Computed values

With HSE06, we obtain for tetragonal PbTi2SnO6 [P4/mmm] a calculated Eg of 2.32 eV.
With PBE, we obtain for cubic Er4CoSi12 [Im-3m] a unit-cell parameter a of 8.234 Å.
Calculations on orthorhombic Ga5InAs6 [Pmm2] with PBEsol yield a volume per atom of 23.6 Å3/atom.
With PET-OMat-S (machine-learned potential), we obtain for cubic LaAlO3 [Pm-3m] (-1% biaxial strain in the (111) plane) an energy relative to the unstrained structure of 3.099 meV/atom and a mean in-plane stress (negative in compression) of -4.572 GPa.